First-principles data

ordered Ta1.5Nb0.5O5 (Cm, monoclinic) ((100)-plane biaxial strain: -0.75%) was studied in RPBE (remark: doubtful), where its reciprocal of the direction-averaged inverse hole effective mass equals 1.962 m_0.